Compound & Space group & Theory & Lattice constant a [Å] & Lattice constant b [Å] & Lattice constant c [Å] & Density [g/cm³] & Mean distance to the nearest neighbour [Å] & Mean distance from Ge to its 6 nearest neighbours [Å] \\
\hline
GeSn2Te3 & C2/m & r2SCAN meta-GGA & 7.629 & 4.406 & 10.83 & 6.321 & 3.097 & 3.031 \\